ωB97X-D3(BJ) gives the transition state of the gas-phase ligand exchange Ni(CH2CHCH2)Cp + SiH2I2 → NiCpI + SiH2ICH2CHCH2 (along the triplet reaction path) a bond-breaking Ni···C distance of 2.05 Å, a Mayer bond order of the breaking Ni–C bond of 0.88, a bond-breaking Si···I distance of 2.47 Å, a Mayer bond order of the breaking Si–I bond of 0.96, a distance between the Ni and I atoms of the bond being made of 2.71 Å and a forming-bond Ni-I Mayer BO of 0.44.
ωB97X-D3(BJ) gives the reactant complex of the gas-phase ligand exchange Ni(CH2CHCH2)Cp + Ga(CH3)3 → Ni(CH3)Cp + Ga(CH2CHCH2)(CH3)2 (singlet spin state) a Ni–C distance (bond broken in the reaction) of 1.96 Å, a Mayer bond order of the reaction's scissile Ni–C bond of 2.00, a Ga–C distance (bond broken in the reaction) of 1.98 Å, a Mayer bond order of the reaction's scissile Ga–C bond of 1.04, a Ni-C bond distance (bond that forms during the reaction) of 3.73 Å and a Mayer bond order (MBO) of the Ni–C bond created during the reaction of 0.00.
ωB97X-D3(BJ) gives the transition state of the gas-phase silylation Ni(CH2CHCH2)Cp + SiHCl3 → Ni(SiCl3)Cp + CH3CHCH2 (singlet-state reaction) a bond-breaking Ni···C distance of 1.98 Å, a Mayer bond order of the breaking Ni–C bond of 0.85, a bond-breaking H···Si distance of 2.27 Å, a Mayer bond order of the breaking H–Si bond of 0.12, a distance between the Ni and Si atoms of the bond being made of 2.16 Å and a forming-bond Ni-Si Mayer BO of 0.84.